## NiCu2Sn4 intermetallic in C2/m, monoclinic
DFT-PBEsol results
remark: without LO-TO splitting
top zone-centre optical mode: 234 cm-1

## gallium selenide Ga3Se2 in R-3m, rhombohedral
DFT-PBEsol results
remark: without LO-TO splitting
top zone-centre optical mode: 165 cm-1

## ZnAg2Br2I2 in P1, triclinic
DFT-PBEsol results
remark: without LO-TO splitting
top zone-centre optical mode: 203 cm-1

## La2Rh3Hg in R-3m
DFT-PBEsol results
remark: without LO-TO splitting
top zone-centre optical mode: 241 cm-1

## ruthenium palladium silicide RuPdSi in P4/nmm, tetragonal
DFT-PBEsol results
remark: without LO-TO splitting
top zone-centre optical mode: 413 cm-1

## Cd2Zn5S7 in R3m
PET-OMat-S (machine-learned potential) results
remark: without LO-TO splitting
top zone-centre optical mode: 328 cm-1

## Ti5Ir in P4/mmm
DFT-PBEsol results
remark: without LO-TO splitting
top zone-centre optical mode: 314 cm-1

## silver bismuth telluride AgBiTe2 in I-42d, tetragonal
PET-OMat-S (machine-learned potential) results
remark: without LO-TO splitting
top zone-centre optical mode: 119 cm-1

## Sc3Ni2Cd in P4/mmm
DFT-PBEsol results
remark: without LO-TO splitting
top zone-centre optical mode: 265 cm-1

## Sr4CaO5 in I4/m
DFT-PBEsol results
remark: without LO-TO splitting
top zone-centre optical mode: 370 cm-1

## RhCoInAl intermetallic in F-43m, cubic
MACE-MPA-0 (machine-learned potential) results
remark: without LO-TO splitting
top zone-centre optical mode: 253 cm-1

## SbO2IF8 in P21/c, monoclinic, at 4 GPa
HSE06+D3(BJ) results
remark: without LO-TO splitting
top zone-centre optical mode: 897 cm-1